* wurtzite AlN [P63mc], B on Al's site next to Mg on Al's site, charge -1, atom: B with 4 N at 1.59 to 1.73 Å, part of the defect: r²SCAN Bader charge of B (ground state) 2.14 e